Simulation summary

| Formula | Symmetry | Functional | Remark | Mixing enthalpy with respect to Fm-3m Na6MnCl8 and Fm-3m K6MnCl8 [meV per atom] |
|---|---|---|---|---|
| K2Na4MnCl8 | I4/mmm | HSE06 | doubtful: it includes the strain energy of another functional's geometry | 36.95 |